DFT results

Calculations on VFeP in Pnma with PET-OMat-S (machine-learned potential) yield a mean atomic volume of 11.5 Å³ per atom.
Calculations on Ga3AlN3As in Pm with PBEsol yield a mean atomic volume of 13.5 Å³ per atom.
With r2SCAN, we obtain for ordered In0.75Al0.25Sb0.5As0.5 in Amm2 a mean atomic volume of 30.2 Å³ per atom.
With PBEsol, we obtain for CoPt2Al4 in R-3m a mean atomic volume of 14.5 Å³ per atom.